monoclinic Ga4PNAs2 in Pm, No. 6
functional: HSE
mixing energy relative to Ga2NAs and Ga2PAs in the Pmc21 structure: 58.49 meV atom⁻¹